First-principles data

Formula, Case, Method, Remark, Enthalpy barrier at 298 K with respect to the free reactants on the doublet potential energy surface [kJ/mol]
gas-phase reaction CH3C(O)OH + Si(O)(OSiH3)3 → CH2C(O)OH + Si(OH)(OSiH3)3, "second reactant: a molecular model of a non-bridging oxygen, which is an Si-O radical; surface modeled: silica", PW6B95-D3(BJ)//ωB97X-D3(BJ), not checked against measurements, -22.9